DFT results

Task: estimate the mTASK result for ThNa₂As₂ [P3̄m1, trigonal].
Answer: CBM effective mass 0.79 m_0

Task: estimate the r2SCAN meta-GGA result for La₂Si₃ [Imm2, orthorhombic].
Answer: average volume per atom 25.2 Å3/atom

Q: What does r2SCAN meta-GGA give for CaBe2P2 [P-3m1]?
A: The ΔHf is -0.85 eV/atom.

Task: estimate the DFT (PBEsol) result for 2H-silver aluminate (shear strain of +1.12% between the [112̄0] and [0001] directions).
Answer: E_strain 0.094 meV/atom and shear stress 0.220 GPa